cubic boron nitride, substitutional arsenic on the nitrogen site / G0W0 from r2SCAN + r2SCAN relaxation energies (remark: the host's gap may be too narrow; not converged with the cell's size; not checked against measurements) / transition level above valence band (+2/+1): 0.36 eV / transition level above valence band (+1/0): 1.01 eV
bare tungsten(110), dicarbonyl(methylcyclopentadienyl)(nitrosyl)molybdenum adsorbed on a full inhibitor layer of acetylacetone (enol) (bound by Hacac → C5H7O2* + ½ H2; 2.7 per nm²), less one molecule per cell,, surface cell area 1.48 nm² / transition-state theory on r2SCAN+rVV10 (remark: not checked against measurements; the adsorbed molecule has taken so much charge that it has all but reacted; with estimated vibrations) / Arrhenius activation energy of molecular desorption (250 °C): 6.56 eV / log10 of the prefactor of molecular desorption in s⁻¹ (250 °C): 22.1 / log10 of the rate constant of molecular desorption in s⁻¹ (150 °C): -56.1 / log10 of the rate constant of molecular desorption in s⁻¹ (250 °C): -41.1 / log10 of the rate constant of molecular desorption in s⁻¹ (350 °C): -31.0